| crystal | symmetry | case | method | Bader charge of Zr (ground state) [e] | change in the Bader charge of Zr (from the perfect crystal) [e] |
|---|---|---|---|---|---|
| monoclinic ZrO2 | P21/c | W on Zr's site, charge +2, atom: Zr with 7 O at 2.04 to 2.22 Å, 4.0 Å from the defect | DFT-r2SCAN | 2.68 | 0.02 |